Calculated properties

Q: What does G0W0@r2SCAN give for orthorhombic BaCu2O4 in #74?
A: The bandgap calculated with G0W0 is 2.83 eV.

Q: What does G0W0@r2SCAN give for monoclinic TiNb2MoO10 in #4?
A: The bandgap calculated with G0W0 is 3.12 eV.

Q: What does G0W0@r2SCAN give for hexagonal LaNb3O9 in #176?
A: The bandgap calculated with G0W0 is 6.08 eV.
In experiments on LaNb3O9 (perovskite), the band gap is 3.22 eV.

Q: What does G0W0@r2SCAN give for monoclinic Ga6SnO10F2 in #8?
A: The bandgap calculated with G0W0 is 4.61 eV.